First-principles data

r2SCAN gives tetragonal PaAsSe (I4/mmm) a net magnetization of 0.00 μB per atom.

r2SCAN gives tetragonal GdRhAsO (P4/nmm) a net magnetization of 0.00 μB per atom.

r2SCAN predicts that Fe2CoNi8 (C2/m) has a net magnetization of 1.20 μB per atom.

r2SCAN predicts that orthorhombic FeNi2Pt3 (Cmmm) has a net magnetization of 1.04 μB per atom.

r2SCAN+rVV10 predicts that monoclinic TlMnGeSe3 (P2_1/m) has a net magnetization of 0.00 μB per atom.

r2SCAN+U predicts that monoclinic LiNpMo2O8 (C2) has a net magnetization of 0.33 μB per atom.

r2SCAN predicts that Fe2AsS3 (Pm) has a net magnetization of 0.00 μB per atom.

r2SCAN gives monoclinic KCa(CO3)2 (C2/c) a net magnetization of 0.10 μB per atom.